According to r2SCAN+rVV10//rev-vdW-DF2, SiClI2(ads) → SiClI(ads) + I(ads) on Si-terminated Mo5Si3(110) (remark: not checked against measurements) has a reaction energy with each species adsorbed separately of -1.19 eV. At the HISS level, the oxygen-vacancy–nitrogen complex near the interface of o-Hf0.5Zr0.5O2(100) grown on a-Al2O3 (a-Al2O3 side of interface 1, d = 0.7 Å) (remark: one site in one model; shallow levels aren't counted; the passivant doesn't stay bonded at the defect; the defect moves or rebonds away from this site; includes a wider rearrangement of the stack; a more oxidized form may be more stable) shows a favored charge state at E_F = E_V of orthorhombic Hf0.5Zr0.5O2 of 5 e and an equilibrium defect charge state for E_F at the orthorhombic Hf0.5Zr0.5O2 CBM of -1 e. At the PBE0-D3(BJ)//ωB97X-D3(BJ) level, the gas-phase dissociative electron attachment e⁻ + Ti(CH2Ph)Cl3 → TiCl3⁻ + CH2Ph (remark: not checked against measurements) shows a thermochemical reaction threshold ΔE(0 K) of -0.25 eV. At the PBEsol on HSE06 geometries level, the Cu_Zn–Li_Zn center in zinc(II) oxide (charge -1, spin 1/2, about Cs symmetry, nucleus: O with 1 Cu at 1.86 Å, 2 Zn at 1.94 Å and 1 Li at 2.03 Å, 1.86 Å from the atom with the most spin) shows a ¹⁷O A_iso of -20.6 MHz, an anisotropic part b of the ¹⁷O hyperfine interaction (A∥ = a_iso + 2b) of -27.2 MHz, a ¹⁷O NQCC of 3.43 MHz and a N↑ − N↓ in the atom's Voronoi cell of 0.172 electrons. At the optB88-vdW//rev-vdW-DF2 level, the reaction CCHCHCHCHC* → 2 CHCHC* on Si/Ti-terminated C54-TiSi2(131) (axes a < b < c) (remark: not checked against measurements) shows a reaction energy with each species adsorbed separately of -0.23 eV. According to DD-r2SCAN, the Al_Si–F_O center in alpha-quartz silicon dioxide (minimum-energy configuration at every charge state) (remark: the pair may not be bound; its two charges lie on unlike sites or axes; not checked against measurements) has a transition level (2−/0) above E_v of 8.62 eV, a pressure coefficient of the energy separation from the VBM up to the (0/-2) level of 9 meV/GPa and a pressure derivative of the (0/-2) level depth below the conduction-band minimum of 120 meV/GPa. According to rev-vdW-DF2//r2SCAN+rVV10, the reaction Al* + 3 F* + NH3(g) → Al vacancy + AlF2(NH2)(g) + HF(g) at a top Al atom (originally bonded to 6 F) on α-AlF3(01-12) at its sixfold site (1.92 nm² cell) (remark: r2SCAN+rVV10 missed its lab check on which materials etch) has an energy of the overall reaction per atom removed of 5.64 eV. According to HSE06 on r2SCAN+rVV10 geometries, wurtzite AlN co-doped with Ga (8.33% of cation sites) and Gd (8.33% of cation sites) (zero pressure, single Al40Ga4Gd4N48 SQS realization, lowest switching path found with all atoms free to move independently, 48 f.u.) (remark: not checked against measurements) has an energy barrier for polarization reversal of 73.6 meV per formula unit.